DFT results

Formula & Symmetry & System & Functional & Remark & Result \\
\hline
alpha-Al2O3 & R-3c & P on O's site, charge -1, no free-carrier scattering, 1e20 defects/cm³ & PBEsol (partly with r2SCAN force constants) + T-matrix and Boltzmann transport & the same calculation in r2SCAN missed its lab check on dopants that give free carriers; the defect's scattering is probably a little low & mean defect-induced phonon scattering rate at 2 THz 1.5 ns⁻¹; mean defect-induced phonon scattering rate at 3 THz 9.3 ns⁻¹; mean defect-induced phonon scattering rate at 4 THz 53 ns⁻¹; mean defect-induced phonon scattering rate at 6 THz 250 ns⁻¹; mean defect-induced phonon scattering rate at 8 THz 210 ns⁻¹; mean defect-induced phonon scattering rate at 12 THz 220 ns⁻¹ \\
zinc-blende InP & F-43m & Er on In's site, neutral, 1e20 defects/cm³ & HSE06 (partly with r2SCAN force constants) + T-matrix and Boltzmann transport & the same calculation in r2SCAN missed its lab check & mean defect-induced phonon scattering rate at 0.5 THz 0.096 ns⁻¹; mean defect-induced phonon scattering rate at 1 THz 2.6 ns⁻¹; mean defect-induced phonon scattering rate at 1.5 THz 56 ns⁻¹; mean defect-induced phonon scattering rate at 2 THz 53 ns⁻¹; mean defect-induced phonon scattering rate at 3 THz 22 ns⁻¹ \\
wurtzite AlN & P63mc & Pt on Al's site, neutral, 3 unpaired electrons, 1e20 defects/cm³ & r2SCAN + T-matrix and Boltzmann transport & this method missed its lab check; leaves out scattering by the defect's spin or reorientation & mean defect-induced phonon scattering rate at 2 THz 210 ns⁻¹; mean defect-induced phonon scattering rate at 3 THz 69 ns⁻¹; mean defect-induced phonon scattering rate at 4 THz 35 ns⁻¹; mean defect-induced phonon scattering rate at 6 THz 47 ns⁻¹; mean defect-induced phonon scattering rate at 8 THz 87 ns⁻¹; mean defect-induced phonon scattering rate at 12 THz 110 ns⁻¹ \\
wurtzite ZnO & P63mc & Cd on Zn's site, neutral, 1e20 defects/cm³ & r2SCAN + T-matrix and Boltzmann transport & this method missed its lab check; the longest shear waves are probably too slow & mean defect-induced phonon scattering rate at 0.5 THz 0.028 ns⁻¹; mean defect-induced phonon scattering rate at 1 THz 0.56 ns⁻¹ \\
zinc-blende GaAs & - & interstitial B, charge state +1, free-carrier scattering neglected, defect concentration 1 × 10²⁰ cm⁻³ & PBEsol (partly with r2SCAN force constants) + T-matrix and Boltzmann transport & the same calculation in r2SCAN missed its lab check on dopants that give free carriers; the defect's scattering is probably a little low; from a small supercell, whose images affect the defect strongly & mean defect-induced phonon scattering rate at 0.5 THz 0.042 ns⁻¹; mean defect-induced phonon scattering rate at 1 THz 1.7 ns⁻¹; mean defect-induced phonon scattering rate at 1.5 THz 93 ns⁻¹; mean defect-induced phonon scattering rate at 2 THz 71 ns⁻¹; mean defect-induced phonon scattering rate at 3 THz 64 ns⁻¹; mean defect-induced phonon scattering rate at 4 THz 40 ns⁻¹ \\
cubic BN & - & C-on-B substitution, 1E20 defects/cm3 of charge -1, C relaxes away from the ideal site, phonon scattering by carriers not included & PBEsol (partly with r2SCAN force constants) + T-matrix and Boltzmann transport & the same calculation in r2SCAN missed its lab check on dopants that give free carriers; the defect's scattering is probably a little low & mean defect-induced phonon scattering rate at 3 THz 0.16 ns⁻¹; mean defect-induced phonon scattering rate at 4 THz 0.57 ns⁻¹; mean defect-induced phonon scattering rate at 6 THz 4.2 ns⁻¹; mean defect-induced phonon scattering rate at 8 THz 33 ns⁻¹; mean defect-induced phonon scattering rate at 12 THz 69 ns⁻¹; mean defect-induced phonon scattering rate at 16 THz 98 ns⁻¹ \\
3C-SiC & F$\bar{4}$3m & Sc-on-C substitution, 1×10²⁰ cm⁻³ defects in the +1 charge state, Sc displaced on relaxation into an interstitial–vacancy-like pair, without phonon–carrier scattering & r2SCAN + T-matrix and Boltzmann transport & this method missed its lab check on dopants that give free carriers; the defect's scattering is probably a little low & mean defect-induced phonon scattering rate at 2 THz 0.58 ns⁻¹; mean defect-induced phonon scattering rate at 3 THz 3.6 ns⁻¹; mean defect-induced phonon scattering rate at 4 THz 17 ns⁻¹; mean defect-induced phonon scattering rate at 6 THz 300 ns⁻¹; mean defect-induced phonon scattering rate at 8 THz 250 ns⁻¹; mean defect-induced phonon scattering rate at 12 THz 200 ns⁻¹ \\
zinc-blende GeSi & F$\bar{4}$3m & Ga-on-Si substitution, ordered cell, defect charge -1, defect density 1e20 cm⁻³, scattering by free carriers not included & HSE06 (partly with r2SCAN force constants) + T-matrix and Boltzmann transport & the same calculation in r2SCAN missed its lab check on dopants that give free carriers; the real, disordered material conducts heat much less well & mean defect-induced phonon scattering rate at 0.5 THz 0.0049 ns⁻¹; mean defect-induced phonon scattering rate at 1 THz 0.094 ns⁻¹; mean defect-induced phonon scattering rate at 1.5 THz 0.73 ns⁻¹; mean defect-induced phonon scattering rate at 2 THz 6.3 ns⁻¹; mean defect-induced phonon scattering rate at 3 THz 63 ns⁻¹; mean defect-induced phonon scattering rate at 4 THz 33 ns⁻¹ \\
cubic C & Fd$\bar{3}$m & substitutional H atom, 1E20 defects/cm3 of charge +1, H relaxes away from the ideal site, phonon scattering by carriers not included & PBEsol (partly with r2SCAN force constants) + T-matrix and Boltzmann transport & the same calculation in r2SCAN missed its lab check on dopants that give free carriers; from a small supercell, whose images affect the defect strongly & mean defect-induced phonon scattering rate at 4 THz 0.60 ns⁻¹; mean defect-induced phonon scattering rate at 6 THz 3.4 ns⁻¹; mean defect-induced phonon scattering rate at 8 THz 12 ns⁻¹; mean defect-induced phonon scattering rate at 12 THz 98 ns⁻¹; mean defect-induced phonon scattering rate at 16 THz 180 ns⁻¹; mean defect-induced phonon scattering rate at 24 THz 120 ns⁻¹ \\
beta-Ga2O3 & C2/m & As on O's site, threefold (two tetrahedral Ga neighbors) O site, charge -1, As relaxed off the site, no free-carrier scattering, 1e20 defects/cm³ & r2SCAN + T-matrix and Boltzmann transport & this method missed its lab check on dopants that give free carriers; the defect's scattering is probably a little low & mean defect-induced phonon scattering rate at 1.5 THz 10 ns⁻¹; mean defect-induced phonon scattering rate at 2 THz 79 ns⁻¹; mean defect-induced phonon scattering rate at 3 THz 120 ns⁻¹; mean defect-induced phonon scattering rate at 4 THz 130 ns⁻¹; mean defect-induced phonon scattering rate at 6 THz 110 ns⁻¹ \\
beta-Si3N4 & P63/m & interstitial Al, charge +3, no free-carrier scattering, 1e20 defects/cm³ & HSE06 (partly with r2SCAN force constants) + T-matrix and Boltzmann transport & the same calculation in r2SCAN missed its lab check on dopants that give free carriers; the defect's scattering is probably a little low; this method makes the pure crystal's conductivity far too high & mean defect-induced phonon scattering rate at 2 THz 0.52 ns⁻¹; mean defect-induced phonon scattering rate at 3 THz 6.2 ns⁻¹; mean defect-induced phonon scattering rate at 4 THz 140 ns⁻¹; mean defect-induced phonon scattering rate at 6 THz 88 ns⁻¹; mean defect-induced phonon scattering rate at 8 THz 92 ns⁻¹; mean defect-induced phonon scattering rate at 12 THz 66 ns⁻¹ \\
monoclinic HfO2 & P21/c & Mo on Hf's site, charge +2, no free-carrier scattering, 1e20 defects/cm³ & PBEsol (partly with r2SCAN force constants) + T-matrix and Boltzmann transport & the same calculation in r2SCAN missed its lab check on dopants that give free carriers; the defect's scattering is probably a little low; the host's anharmonic force constants fit less well than usual & mean defect-induced phonon scattering rate at 1.5 THz 1.5 ns⁻¹; mean defect-induced phonon scattering rate at 2 THz 5.3 ns⁻¹; mean defect-induced phonon scattering rate at 3 THz 29 ns⁻¹; mean defect-induced phonon scattering rate at 4 THz 51 ns⁻¹; mean defect-induced phonon scattering rate at 6 THz 72 ns⁻¹; mean defect-induced phonon scattering rate at 8 THz 120 ns⁻¹ \\
ZnInGaO4 & R3m & Na on In's site, ordered model, charge -2, no free-carrier scattering, 1e20 defects/cm³ & r2SCAN + T-matrix and Boltzmann transport & this method missed its lab check on dopants that give free carriers; the defect's scattering is probably a little low; the change in the bonds probably reaches beyond the atoms calculated; the real, disordered material conducts heat much less well & mean defect-induced phonon scattering rate at 0.5 THz 0.042 ns⁻¹; mean defect-induced phonon scattering rate at 1 THz 0.58 ns⁻¹; mean defect-induced phonon scattering rate at 1.5 THz 2.4 ns⁻¹; mean defect-induced phonon scattering rate at 2 THz 5.8 ns⁻¹; mean defect-induced phonon scattering rate at 3 THz 53 ns⁻¹; mean defect-induced phonon scattering rate at 4 THz 58 ns⁻¹ \\
wurtzite InN & - & O-on-N substitution, charge state +1, free-carrier scattering neglected, defect concentration 1 × 10²⁰ cm⁻³ & HSE06 (partly with r2SCAN force constants) + T-matrix and Boltzmann transport & the same calculation in r2SCAN missed its lab check on dopants that give free carriers; the defect's scattering is probably a little low & mean defect-induced phonon scattering rate at 0.5 THz 0.0010 ns⁻¹; mean defect-induced phonon scattering rate at 1 THz 0.024 ns⁻¹; mean defect-induced phonon scattering rate at 1.5 THz 0.16 ns⁻¹; mean defect-induced phonon scattering rate at 2 THz 0.72 ns⁻¹; mean defect-induced phonon scattering rate at 3 THz 10 ns⁻¹; mean defect-induced phonon scattering rate at 4 THz 8.7 ns⁻¹ \\
wurtzite GaN & - & Mo-on-Ga substitution, defect charge +1, spin moment 2 μ$_{B}$, concentration 1·10²⁰ cm⁻³, neglecting scattering by free electrons and holes & HSE06 (partly with r2SCAN force constants) + T-matrix and Boltzmann transport & the same calculation in r2SCAN missed its lab check on dopants that give free carriers; the defect's scattering is probably a little low; leaves out scattering by the defect's spin or reorientation; from a small supercell, whose images affect the defect strongly & mean defect-induced phonon scattering rate at 1 THz 0.066 ns⁻¹; mean defect-induced phonon scattering rate at 1.5 THz 0.39 ns⁻¹; mean defect-induced phonon scattering rate at 2 THz 1.7 ns⁻¹; mean defect-induced phonon scattering rate at 3 THz 47 ns⁻¹; mean defect-induced phonon scattering rate at 4 THz 74 ns⁻¹; mean defect-induced phonon scattering rate at 6 THz 31 ns⁻¹ \\
zinc-blende AlP & F$\bar{4}$3m & aluminum monovacancy (V_Al), charge state -3, free-carrier scattering neglected, defect concentration 1 × 10²⁰ cm⁻³ & PBEsol (partly with r2SCAN force constants) + T-matrix and Boltzmann transport & the same calculation in r2SCAN missed its lab check on dopants that give free carriers; the defect's scattering is probably a little low; the change in the bonds probably reaches beyond the atoms calculated; a lower structure may have been missed; this charge state may not be the stable one & mean defect-induced phonon scattering rate at 1 THz 0.58 ns⁻¹; mean defect-induced phonon scattering rate at 1.5 THz 3.3 ns⁻¹; mean defect-induced phonon scattering rate at 2 THz 13 ns⁻¹; mean defect-induced phonon scattering rate at 3 THz 98 ns⁻¹; mean defect-induced phonon scattering rate at 4 THz 120 ns⁻¹; mean defect-induced phonon scattering rate at 6 THz 130 ns⁻¹ \\